First-principles data

1. Mo4SeTe7 [Cm], neutral Mo vacancy (site 4 of 4), 24-atom cell, from the pure elements: rVV10 defect formation energy 2.79 eV
2. tetragonal Mo7Ta [P4/mmm, no. 123], point defect Mo_Ta^{×}, 32-atom cell, Ta-rich: PET-MAD-S 1.6 (machine-learned potential) defect formation energy 0.54 eV
3. triclinic AsGa6P2Sb3 [P1, no. 1], point defect As_Ga^{×} (site 5 of 6), 24-atom cell, from the pure elements: OFR2 (remark: doubtful: it includes the strain energy of another functional's geometry) defect formation energy 1.66 eV
4. tetragonal Pb2Pu [I41/amd, no. 141], point defect C_i^{×}, 24-atom cell, Pb-rich: PET-OMat-S (machine-learned potential) defect formation energy 1.11 eV
5. tetragonal B2BaRh2 [I4/mmm, no. 139], point defect V_Ba^{×}, 25-atom cell, from the pure elements: MACE-MPA-0 (machine-learned potential) defect formation energy 2.35 eV
6. cubic Ag4BiSn [F-43m, no. 216], point defect V_Ag^{×}, 24-atom cell, from the pure elements: DFT-PBEsol defect formation energy 0.66 eV
7. monoclinic Cl2MgO8 [P21/c, no. 14], point defect V_O^{×} (site 1 of 4), 44-atom cell, from the pure elements: DFT (LDA) (remark: doubtful: it includes the strain energy of another functional's geometry) defect formation energy 1.02 eV
8. Cs2PdAuO4 [Amm2], neutral Pd vacancy, 32-atom cell, from the pure elements: PET-OMAD-S (machine-learned potential) defect formation energy 3.56 eV